compound, system, functional, remark, electron barrier with polarization pointing away from the electrode minus that with it pointing toward the electrode [eV]
short-circuited Au(001)/PbZr0.5Ti0.5O3(001)/Au(001) capacitor with a tetragonal P4mm film, "17 cation monolayers, terminated by (Zr,Ti)O2 planes, ordered alloy, strained fcc Au fitted to the film, sharp single-domain model", RPBE on r²SCAN+rVV10 geometries, the same calculation in r2SCAN+rVV10 missed its lab check; sensitive to the k-mesh; includes any change in the interface's bonding, 1.16
"short-circuited MoN/wz-Al0.86Sc0.14N/MoN heterostructure (Mo-terminated electrodes, all layers (0001)-oriented)", "abrupt-interface single-domain slab with 8 cation planes, minority cations forming ordered zigzag chains, film lattice imposed in plane on NiAs-type MoN", TASK on r²SCAN+rVV10 geometries, the same calculation in r2SCAN+rVV10 missed its lab check; includes any change in the interface's bonding, -0.63